DFT results

baddeleyite-type HfO$_2$, indium–vacancy complex (InHf–VO), on O bonded to 3 Hf at 2.08 Å on average, magnetization 0 μB per cell at charge +1 and 1 μB per cell at charge 0 | DD-r²SCAN (remark: one charge is never the lowest (negative U); the host also self-traps holes; such values missed their lab check) | vertical emission energy if radiative (hole capture at charge 0) 2.77 eV | vertical photoionization energy (hole release from charge +1) 5.65 eV
Si, bismuth–vacancy complex (BiSi–VSi), spin magnetic moments of 1 and 2 μB in charge states 0 and -1, respectively | HISS (remark: the spin is unsure; may be a broken-symmetry spin state; such values missed their lab check) | vertical emission energy if radiative (electron capture at charge 0) 0.22 eV | vertical photoionization energy (electron release from charge -1) 0.48 eV | vertical emission energy if radiative (hole capture at charge -1) 0.94 eV | vertical photoionization energy (hole release from charge 0) 1.20 eV
alpha-quartz SiO2 (P3221), Te on O's site, net spin 2 μB at charge +2 and 1 μB at charge +1, in a metastable form at charge +1 | HISS (remark: such values missed their lab check) | vertical emission energy if radiative (electron capture at charge +2) 4.88 eV | vertical photoionization energy (electron release from charge +1) 7.02 eV | vertical emission energy if radiative (hole capture at charge +1) 1.96 eV | vertical photoionization energy (hole release from charge +2) 4.09 eV
zinc-blende GaAs (F-43m), vacancy of Ga, net spin 2 μB at charge -1 and 1 μB at charge -2 | r2SCAN (remark: such energies were too low in their lab check) | vertical emission energy if radiative (electron capture at charge -1) 0.48 eV | vertical photoionization energy (electron release from charge -2) 0.66 eV | vertical emission energy if radiative (hole capture at charge -2) 0.30 eV | vertical photoionization energy (hole release from charge -1) 0.48 eV
monoclinic ZrO$_2$, substitutional aluminum impurity at the zirconium site (AlZr), spin magnetic moments of 2 and 1 μB in charge states +1 and 0, respectively | HSE06 (remark: the same atoms are lower as another defect; such energies were too low in their lab check) | vertical emission energy if radiative (electron capture at charge +1) 3.54 eV
α-Al$_2$O$_3$, substitutional rhodium impurity at the aluminum site (RhAl), spin magnetic moments of 0 and 1 μB in charge states 0 and -1, respectively | r2SCAN (remark: such energies were too low in their lab check) | vertical emission energy if radiative (electron capture at charge 0) 0.98 eV | vertical photoionization energy (electron release from charge -1) 3.96 eV | vertical emission energy if radiative (hole capture at charge -1) 3.19 eV | vertical photoionization energy (hole release from charge 0) 6.17 eV
AlN, nitrogen antisite on the aluminum site (NAl), spin magnetic moments of 1 and 0 μB in charge states +1 and 0, respectively | DD-r²SCAN (remark: such values missed their lab check) | vertical emission energy if radiative (electron capture at charge +1) 2.89 eV | vertical photoionization energy (electron release from charge 0) 5.49 eV | vertical emission energy if radiative (hole capture at charge 0) 1.16 eV | vertical photoionization energy (hole release from charge +1) 3.76 eV
4H-SiC, tungsten at an interstitial site (W$_\text{i}$), spin magnetic moments of 0 and 1 μB in charge states +4 and +3, respectively | HSE06 (remark: an unsure charge correction; such energies were too low in their lab check) | vertical emission energy if radiative (electron capture at charge +4) 2.39 eV | vertical photoionization energy (hole release from charge +4) 0.75 eV
beta-Si$_3$N$_4$, phosphorus–hydrogen complex (P$_\text{Si}$–H$_\text{i}$), μ$_{tot}$(q = +2) = 0 μB, μ$_{tot}$(q = +1) = 1 μB, q = +1 in a metastable atomic configuration | DD-r²SCAN (remark: one charge is never the lowest (negative U); the pair isn't bound at some charges; such values missed their lab check) | vertical emission energy if radiative (electron capture at charge +2) 1.07 eV | vertical photoionization energy (electron release from charge +1) 4.28 eV | vertical emission energy if radiative (hole capture at charge +1) 2.67 eV | vertical photoionization energy (hole release from charge +2) 5.88 eV
HfZrO4 (Pc), Co on Hf's site, net spin 5 μB at charge 0 and 4 μB at charge -1 | HSE06 (remark: the same atoms are lower as another defect; such energies were too low in their lab check) | vertical emission energy if radiative (electron capture at charge 0) 3.45 eV
GaN, substitutional antimony impurity at the nitrogen site (SbN), spin magnetic moments of 2 and 1 μB in charge states +2 and +1, respectively | DD-r²SCAN (remark: the spin is unsure; such values missed their lab check) | vertical emission energy if radiative (electron capture at charge +2) 2.41 eV | vertical photoionization energy (electron release from charge +1) 3.41 eV | vertical emission energy if radiative (hole capture at charge +1) 0.28 eV | vertical photoionization energy (hole release from charge +2) 1.28 eV
Ge, antimony–vacancy complex (SbGe–VGe), spin magnetic moments of 1 and 2 μB in charge states 0 and -1, respectively | DD-r²SCAN (remark: the spin is unsure; depends on the cell's size; such values missed their lab check) | vertical emission energy if radiative (electron capture at charge 0) 0.50 eV | vertical photoionization energy (electron release from charge -1) 0.55 eV | vertical emission energy if radiative (hole capture at charge -1) 0.15 eV | vertical photoionization energy (hole release from charge 0) 0.20 eV
InGaZnO$_4$ (P2/m, monoclinic), gallium–vacancy complex (GaZn–VO), ordered cation arrangement, at the O site with 3 In and 1 Zn nearest neighbours, mean distance 2.12 Å, net magnetization 1 μB in charge state +2 and 0 μB in charge state +1, metastable structure in charge state +1 | HISS (remark: one charge is never the lowest (negative U); the pair isn't bound at some charges; such values missed their lab check) | vertical emission energy if radiative (electron capture at charge +2) 0.12 eV | vertical photoionization energy (electron release from charge +1) 2.96 eV | vertical emission energy if radiative (hole capture at charge +1) 1.08 eV | vertical photoionization energy (hole release from charge +2) 3.93 eV
bixbyite In2O3 (Ia-3), Be on In's site, on the In site with 6 O neighbours at a mean 2.19 Å, net spin 1 μB at charge 0 and 0 μB at charge -1 | HISS (remark: the same atoms are lower as another defect; the host also self-traps holes; such values missed their lab check) | vertical emission energy if radiative (hole capture at charge -1) 0.44 eV | vertical photoionization energy (hole release from charge 0) 2.96 eV
cubic diamond (C), substitutional mercury atom (HgC), spin magnetic moments of 1 and 0 μB in charge states -1 and -2, respectively | HISS (remark: such values missed their lab check) | vertical emission energy if radiative (electron capture at charge -1) 1.75 eV | vertical photoionization energy (electron release from charge -2) 2.00 eV | vertical emission energy if radiative (hole capture at charge -2) 4.02 eV | vertical photoionization energy (hole release from charge -1) 4.27 eV
beta-Ga2O3 (C2/m), vacancy of O, on the O site with 3 Ga neighbours at a mean 1.91 Å, net spin 1 μB at charge +1 and 0 μB at charge 0, in a metastable form at charge 0 | HSE06 (remark: one charge is never the lowest (negative U); the host also self-traps holes; such energies were too low in their lab check) | vertical emission energy if radiative (hole capture at charge 0) 1.40 eV | vertical photoionization energy (hole release from charge +1) 3.97 eV